At the r2SCAN+rVV10 level, the reaction Zr-O + H2 → Zr-H + H-O of one molecule with one Zr-O bond in a-Zr2Al2O7 (site: 2.21 Å Zr–O bond (typical), attacked Zr CN 7 (O), leaving O with 2 Al and 1 Zr neighbours at 97° and 139° to the bond, transition state) (remark: a learned potential made the glass; the attacked bond doesn't fully break; a higher saddle may lie on the way) shows a QTAIM charge of the attacked Zr center of 2.56 e, a net atomic charge of the leaving O from Bader analysis of -1.51 e, a Bader charge of the molecule's attacking hydrogen of -0.48 e and a Bader charge on the transferred H atom of 0.48 e.